crystal; space group; system; method; remark; lowest principal value of the saddle's elastic dipole less the ground state's orientation average (positive if it expands the crystal) [eV]; middle principal value of the saddle's elastic dipole less the ground state's orientation average (positive if it expands the crystal) [eV]; highest principal value of the saddle's elastic dipole less the ground state's orientation average (positive if it expands the crystal) [eV]
α-quartz GeO2; P3121; Ti migration by the interstitial mechanism, path: the lowest for long-range travel along one line, charge +4; r2SCAN; "a rival form or path lies close; not checked against measurements"; -4.6; 1.7; 4.1
Ag (silver); Fm-3m; diffusion of Ag-site Mn via Ag vacancies, path: the lowest for long-range travel; PBEsol; "a rival form or path lies close; this method missed its lab check"; -0.2; 1.1; 5.9
m-zirconia; -; Ta(i) migration, path: the lowest for long-range travel along one line, charge +2; PBEsol; "a rival form or path lies close; the supercell may bias an open shell's anisotropy; not checked against measurements"; -10.0; 6.9; 19.0
Ni; Fm-3m; Ti migration by the vacancy mechanism, path: the lowest for long-range travel, on Ni's site, paired with a vacancy of Ni; RPBE; this method missed its lab check; -1.7; 0.8; 7.8